Calculated properties

Formula	Space group	Case	Method	Remark	Result
Pt2Pd2Ni5	C2/m	(100) surface, 10.4 Å film	HSE06	-	mean density of states in a window of roughly ±0.2 eV centred on EF 0.294 states/eV per atom; spin polarization around the Fermi energy -31.09 %; maximum spin magnetic moment on a single atom 1.307 Bohr magnetons
Hf2TiSe4Te2	C2/m	sheet, 1 layer	rVV10	-	mean density of states in a window of roughly ±0.2 eV centred on EF 0.296 states/eV per atom
RuNiBaGe2	I-4m2	-	r²SCAN	-	mean density of states in a window of roughly ±0.2 eV centred on EF 0.305 states/eV per atom
Ti3Se4	C2/m	(010) surface, 8.7 Å film	r²SCAN	-	mean density of states in a window of roughly ±0.2 eV centred on EF 0.776 states/eV per atom
PtCo2Ir	P4/nmm	-	PBEsol+SOC	-	mean density of states in a window of roughly ±0.2 eV centred on EF 1.421 states/eV per atom; maximum spin magnetic moment on a single atom 1.525 Bohr magnetons; maximum on-site orbital magnetic moment (absolute value) 0.074 Bohr magnetons
SiSn (001)	Fmmm	H-capped slab of thickness 21.9 Å	PBEsol	-	mean density of states in a window of roughly ±0.2 eV centred on EF 0.071 states/eV per atom; E_surf with the bulk solid and H2 molecules as reference states 0.738 J m-2
InZnPtZr (110)	F-43m	4.6 Å thick	HSE06	-	mean density of states in a window of roughly ±0.2 eV centred on EF 0.720 states/eV per atom
Pt2Nb (110)	I4/mmm	7.2 Å thick	r²SCAN	-	mean density of states in a window of roughly ±0.2 eV centred on EF 0.583 states/eV per atom
Ta2Al	I4/mcm	(101) surface, 5.9 Å film	r2SCAN+SOC	-	mean density of states in a window of roughly ±0.2 eV centred on EF 0.797 states/eV per atom
MoVTi2C4 (11-20)	R3m	7.5 Å thick	r2SCAN+SOC	-	mean density of states in a window of roughly ±0.2 eV centred on EF 0.391 states/eV per atom
NiPtFe	-	thin film exposing the (100) face, thickness ≈ 8 Å, indices referred to the ordered cell, Pd substituted for the outermost Fe	PBEsol	-	mean density of states in a window of roughly ±0.2 eV centred on EF 1.023 states/eV per atom; spin polarization around the Fermi energy -40.99 %; maximum spin magnetic moment on a single atom 3.002 Bohr magnetons
AgY5 (110)	P4/mmm	5.0 Å thick	HSE06	-	mean density of states in a window of roughly ±0.2 eV centred on EF 1.328 states/eV per atom
Zn5La4Ca (110)	P4/mmm	10.4 Å thick	r2SCAN+SOC	-	mean density of states in a window of roughly ±0.2 eV centred on EF 0.734 states/eV per atom
Y3GeTe2	P-3m1	-	r²SCAN	-	mean density of states in a window of roughly ±0.2 eV centred on EF 0.323 states/eV per atom
In3AgAu2YCa2 (010)	Amm2	6.8 Å thick	r2SCAN+SOC	-	mean density of states in a window of roughly ±0.2 eV centred on EF 0.710 states/eV per atom
Hf2ZrSe4Te2	Cm	-	LDA	-	mean density of states in a window of roughly ±0.2 eV centred on EF 0.128 states/eV per atom
IrRuBaAs2	-	thin film exposing the (100) face, ~8 Å thick, outermost Ru replaced by Rh	r²SCAN	-	mean density of states in a window of roughly ±0.2 eV centred on EF 0.501 states/eV per atom
Ni2PdCoFe4 (100)	I4mm	9.0 Å thick	LDA	-	mean density of states in a window of roughly ±0.2 eV centred on EF 0.978 states/eV per atom; spin polarization around the Fermi energy -56.57 %; maximum spin magnetic moment on a single atom 2.995 Bohr magnetons
Mo2WTa2	Fmm2	-	PBEsol	-	mean density of states in a window of roughly ±0.2 eV centred on EF 0.551 states/eV per atom; Hill shear modulus 99.05 GPa; isotropic Young's modulus in the Voigt–Reuss–Hill (VRH) scheme 263.6 GPa; Poisson's ratio (Hill) 0.330; polycrystalline longitudinal sound velocity 5.086 km/s; transverse wave speed cT in a polycrystalline solid 2.560 km/s
Al2HfSc4 (0001)	R-3m	14.5 Å thick	MS1	-	mean density of states in a window of roughly ±0.2 eV centred on EF 1.134 states/eV per atom
Mo2Hf2C3 (001)	C2/m	10.4 Å thick	PBEsol	-	mean density of states in a window of roughly ±0.2 eV centred on EF 0.601 states/eV per atom
PdGeBi	C2/m	-	r2SCAN+D3(BJ)+SOC	-	mean density of states in a window of roughly ±0.2 eV centred on EF 0.340 states/eV per atom
V2Sc (110)	I4/mmm	11.2 Å thick	HSE06	-	mean density of states in a window of roughly ±0.2 eV centred on EF 0.620 states/eV per atom
Ag3MnS4 (100)	I-42m	5.6 Å thick	PBEsol	-	mean density of states in a window of roughly ±0.2 eV centred on EF 0.241 states/eV per atom; spin polarization around the Fermi energy 95.30 %; maximum spin magnetic moment on a single atom 1.933 Bohr magnetons
Y2CoZn	Fm-3m	(110) surface, 9.6 Å film	LDA	-	mean density of states in a window of roughly ±0.2 eV centred on EF 0.973 states/eV per atom
AlCoFe4 (110)	P4/mmm	7.9 Å thick	PBEsol	-	mean density of states in a window of roughly ±0.2 eV centred on EF 0.913 states/eV per atom; spin polarization around the Fermi energy -42.22 %; maximum spin magnetic moment on a single atom 2.694 Bohr magnetons
ZnRu4Ti5 (110)	P4/mmm	8.6 Å thick	r²SCAN	-	mean density of states in a window of roughly ±0.2 eV centred on EF 0.741 states/eV per atom
HfNb2Mo8	C2/m	(001) surface, 6.9 Å film	r²SCAN	-	mean density of states in a window of roughly ±0.2 eV centred on EF 0.917 states/eV per atom
Au3GaSn	P21/m	-	r²SCAN	-	mean density of states in a window of roughly ±0.2 eV centred on EF 0.329 states/eV per atom
samaria (0001)	P-3m1	5.8 Å thick	r²SCAN	-	mean density of states in a window of roughly ±0.2 eV centred on EF 1.939 states/eV per atom; spin polarization around the Fermi energy 100 %; maximum spin magnetic moment on a single atom 4.897 Bohr magnetons
Pd7InGe2	I4/mmm	(100) surface, 4.0 Å film	r²SCAN	-	mean density of states in a window of roughly ±0.2 eV centred on EF 0.517 states/eV per atom
CuAu (110)	Pm-3m	4.3 Å thick	rev-vdW-DF2	doubtful	mean density of states in a window of roughly ±0.2 eV centred on EF 0.376 states/eV per atom